(11-20) CoPt surface (space group R3m, No. 160), 6.7 Å thick film by MEAM (force field) -> γ_surf 2.28 J m-2
Nb4CrN5 (space group I4/m), (001) surface, 8.6 Å film by MACE-MPA-0 (machine-learned potential) -> γ_surf 0.93 J m-2
(1 1 0) WRu2Ga surface (space group P4/mmm, No. 123), 8.4 Å thick film by TM (remark: doubtful: it includes the strain energy of another functional's geometry) -> γ_surf 2.78 J m-2
(1 1 1) Ba2Sr6Au surface (space group Fm-3m, No. 225), 21.1 Å thick film by PBEsol -> γ_surf 0.34 J m-2
(0 0 1) La2PdAs surface (space group Cmcm, No. 63), 8.7 Å thick film by rMS-RPBEl (remark: doubtful: it includes the strain energy of another functional's geometry) -> γ_surf 0.99 J m-2
(1 0 0) BeAg2SnS4 surface (space group I-42m, No. 121), 5.2 Å thick film by PBEsol -> γ_surf 0.62 J m-2
(0 0 1) SnS surface (space group P4/nmm, No. 129), 17.2 Å thick film by optB86b-vdW (remark: doubtful: it includes the strain energy of another functional's geometry) -> γ_surf 0.28 J m-2
(0 1 0) orthorhombic Cu2GeSe3 surface (space group Imm2, No. 44), 5.8 Å thick film by r²SCAN+D3(BJ) (remark: doubtful: it includes the strain energy of another functional's geometry) -> γ_surf 0.50 J m-2